Within DFT-r2SCAN, Eu6Mg7H26 (C2/m) is found to have a per-atom electron population of the occupied Eu(5d) states of 1.5, an occupied Eu 5d band center relative to the valence band maximum of -4.70 eV, a per-atom electron population of the occupied Eu(4f) states of 6.9, an occupied Eu 4f band center relative to the valence band maximum of -0.24 eV, a per-atom electron population of the occupied H(1s) states of 1.4 and an occupied H 1s band center relative to the valence band maximum of -4.83 eV.

Within DFT-r2SCAN, Y6GeC2Se3 (C2/m) is found to have a per-atom electron population of the occupied Y(4d) states of 1.9, a per-atom electron population of the occupied Ge(4s) states of 1.3, a centroid of the occupied Ge 4s PDOS (EF = 0) of -7.92 eV, a per-atom electron population of the occupied Ge(4p) states of 3.2, a centroid of the occupied Ge 4p PDOS (EF = 0) of -1.33 eV and a per-atom electron population of the occupied C(2p) states of 3.4.

Within r2SCAN+U, CuMg₃₀TiO₃₂ (#123) is found to have a per-atom electron population of the occupied Cu(3d) states of 9.9, an occupied Cu 3d band center relative to the valence band maximum of -0.80 eV, a per-atom electron population of the occupied Ti(3d) states of 2.2, an occupied Ti 3d band center relative to the valence band maximum of -4.13 eV, a per-atom electron population of the occupied O(2p) states of 5.5 and an occupied O 2p band center relative to the valence band maximum of -5.32 eV.

Ni6GaB2 (Immm) was studied in DFT-r2SCAN, where its per-atom electron population of the occupied B(2p) states equals 2.7 and its centroid of the occupied B 2p PDOS (EF = 0) equals -5.43 eV.

Within r2SCAN+rVV10, CsHgSbTe3 (Cmc21) is found to have a per-atom electron population of the occupied Sb(5p) states of 2.7, a per-atom electron population of the occupied Te(5s) states of 1.9, an occupied Te 5s band center relative to the valence band maximum of -10.72 eV, a per-atom electron population of the occupied Te(5p) states of 4.6 and an occupied Te 5p band center relative to the valence band maximum of -1.97 eV.

Within r2SCAN+U, Cs₂LiNpCl₆ (#225) is found to have a per-atom electron population of the occupied Cs(5p) states of 6.0, an occupied Cs 5p band center relative to the valence band maximum of -8.09 eV, a per-atom electron population of the occupied Np(6d) states of 1.7, a per-atom electron population of the occupied Np(5f) states of 4.2, an occupied Np 5f band center relative to the valence band maximum of -0.32 eV and a per-atom electron population of the occupied Cl(3p) states of 5.6.

Within DFT-r2SCAN, YScNi (#12) is found to have a per-atom electron population of the occupied Y(4d) states of 2.2, a centroid of the occupied Y 4d PDOS (EF = 0) of -1.51 eV, a per-atom electron population of the occupied Sc(3d) states of 1.8, a centroid of the occupied Sc 3d PDOS (EF = 0) of -1.57 eV, a per-atom electron population of the occupied Ni(3d) states of 8.9 and a centroid of the occupied Ni 3d PDOS (EF = 0) of -2.12 eV.

C₁₀H₈Br₂CuN₂ (#15) was studied in r2SCAN+rVV10, where its per-atom electron population of the occupied N(2p) states equals 3.4, its occupied N 2p band center relative to the valence band maximum equals -5.13 eV, its per-atom electron population of the occupied H(1s) states equals 0.7, its occupied H 1s band center relative to the valence band maximum equals -6.29 eV, its per-atom electron population of the occupied Cu(3d) states equals 9.4 and its occupied Cu 3d band center relative to the valence band maximum equals -2.23 eV.

Within r2SCAN+rVV10, Y₃MnTe (#11) is found to have a per-atom electron population of the occupied Y(4d) states of 2.2, a centroid of the occupied Y 4d PDOS (EF = 0) of -1.63 eV, a per-atom electron population of the occupied Mn(3d) states of 5.5, a centroid of the occupied Mn 3d PDOS (EF = 0) of -3.21 eV, a per-atom electron population of the occupied Te(5s) states of 1.6 and a centroid of the occupied Te 5s PDOS (EF = 0) of -12.56 eV.

Within r2SCAN+rVV10, C₉H₁₄N₂O₇ (#4) is found to have a per-atom electron population of the occupied C(2p) states of 2.5, an occupied C 2p band center relative to the valence band maximum of -5.31 eV, a per-atom electron population of the occupied H(1s) states of 0.6, an occupied H 1s band center relative to the valence band maximum of -5.78 eV, a per-atom electron population of the occupied O(2p) states of 4.7 and an occupied O 2p band center relative to the valence band maximum of -3.46 eV.

Within r2SCAN+rVV10, CdInAsS (#160) is found to have a per-atom electron population of the occupied Cd(4d) states of 10, an occupied Cd 4d band center relative to the valence band maximum of -8.43 eV, a per-atom electron population of the occupied In(5s) states of 1.0, an occupied In 5s band center relative to the valence band maximum of -6.03 eV, a per-atom electron population of the occupied In(5p) states of 1.7 and a per-atom electron population of the occupied As(4s) states of 1.5.

MnPd2Ag (P4/mmm) was studied in DFT-r2SCAN, where its per-atom electron population of the occupied Mn(3d) states equals 5.4, its centroid of the occupied Mn 3d PDOS (EF = 0) equals -3.42 eV, its per-atom electron population of the occupied Pd(4d) states equals 9.5, its centroid of the occupied Pd 4d PDOS (EF = 0) equals -2.88 eV, its per-atom electron population of the occupied Ag(4d) states equals 9.9 and its centroid of the occupied Ag 4d PDOS (EF = 0) equals -4.52 eV.